crystal  symmetry  theory  magnetic moment [μB/atom]
hexagonal thallium(I) arsenate  P6<sub>3</sub>  r2SCAN+rVV10  0.00
schiavinatoite (NbBO<sub>4</sub>)  -  optB86b-vdW  0.00
tetragonal Nb<sub>4</sub>RuSb<sub>4</sub>  I4/m  PBEsol  0.00
orthorhombic ZnBe<sub>4</sub>Se<sub>5</sub>  Imm2  r²SCAN  0.00